First-principles data

According to r2SCAN+rVV10, SiMe3Cl adsorbed on a free monolayer of MoSe2 (undissociated, 0.66 molecules/nm²) has a shortest nonbonded distance from Cl of the adsorbed species to Se of the substrate surface of 3.74 angstrom.